First-principles data

## single-layer NbOBr₂ with the NbOI₂-type structure, at -2% strain along the metal-oxygen chain axis with the other axis held, in a form with no polar shift, on the polar form's lattice
LDA results
remark: not checked against measurements; it has no polar well
energy change on going from the polar form to this one: 0.0 meV per 8-atom cell

## the gas-phase dissociation LaBr2(NH2) → LaBr(NH2) + Br
B2GP-PLYP-D3(BJ)//ωB97X-D3(BJ) results
remark: not checked against measurements
bond dissociation energy (BDE) at 0 K: 4.75 eV

## elemental silicon (Si), Sn–C defect pair (Sn_Si–Cᵢ), charge +1, spin 1/2, about Cs symmetry, nucleus: Si with 1 C at 1.83 Å, 3 Si at 2.33 to 2.65 Å and 1 Sn at 2.70 Å, 1.83 Å from the atom with the most spin
HSE06 results
remark: sensitive to the k-mesh; rough, as it's sensitive to the k-mesh; the isotropic part lacks core polarization
²⁹Si isotropic hf coupling (Axx + Ayy + Azz)/3: 39.1 MHz
anisotropic ²⁹Si hyperfine constant b (A∥ = a + 2b): -0.89 MHz

## reconstructed hydroxylated hexagonal La₂O₃(0001) (OH-terminated) with 2.5 OH/nm² replaced by F, reaction OH(surface) + HF(g) → F(surface) + H2O(g), in-plane supercell area: 1.20 nm2
r²SCAN+rVV10 results
remark: not checked against measurements
mean differential reaction energy over the range from zero to this coverage: -0.92 eV
interval-averaged reaction energy (coverage from 0.8/nm² to the current coverage): -0.92 eV

## elementary step Ta(CH₃O)₃(NH₃)(ad) → Ta(CH₃O)₂(NH₃)(ad) + CH₃O(ad) on ε-TaN(101̄1) terminated by N atoms
rev-vdW-DF2 results
Ta–O distance in the transition state, breaking bond: 2.65 Å
imaginary frequency of the transition state (magnitude, rigid slab): 125 cm⁻¹
net charge on the adsorbate at the saddle point (Bader partitioning): 0.17 e
E_ZPE(TS) − E_ZPE(IS): -0.06 eV

## a Si vacancy near the interface of pseudomorphic Si0.5Ge0.5 on Si(001), 3.4 Å into the Si from interface 1, at a site bonded to 4 Si
HISS results
remark: one site in one model; the defect moves or rebonds away from this site; the same calculation in HSE06 missed its lab check
effective U for charge state 0: 0.41 eV
effective U for charge state -1: 0.26 eV

## wurtzite ZnO with silicon substituted on 2.08% of cation sites and a compensating cation-vacancy concentration of 2.08% of cation sites, zero stress, single Zn₄₆SiO₄₈ SQS, monodomain state
LDA results
remark: not checked against measurements
piezoelectric constant e33: 1.28 C m⁻²
piezoelectric constant e31: -0.69 C m⁻²
piezoelectric constant e15: -0.52 C m⁻²
clamped-film piezoelectric coefficient e31,f: -1.33 C m⁻²

## LaPt2Si2 (space group P4/nmm), r2SCAN structure
r²SCAN+SOC results
resistivity–mean free path product for transport along a, constant-λ approximation: 10.7 ×10⁻¹⁶ Ω m²
product of bulk resistivity and electron mean free path for current along c, with constant mean free path: 50.7 ×10⁻¹⁶ Ω m²
ratio λ/⟨σ⟩ of mean free path to direction-averaged conductivity (constant λ): 14.5 ×10⁻¹⁶ Ω m²